[r2SCAN+rVV10] a-SiO2 slab with 4.1 surface OH per nm², reaction O-H* + MoCl5 → O-MoCl4* + HCl at a full inhibitor layer of methanesulfonic acid (bound by MeSO3H + OH* → CH3SO3* + H2O; 3.4 per nm²), simulation cell cross-section 1.45 nm² (remark: one patch of a glass that a learned potential made; the slab has a lower form): Bader net atomic charge of the reacting O at the saddle point = -1.42 e, Bader net atomic charge of the reacting H at the saddle point = 0.48 e, Bader net atomic charge of the reacting Mo at the saddle point = 2.16 e, Bader net atomic charge of the reacting Cl at the saddle point = -0.43 e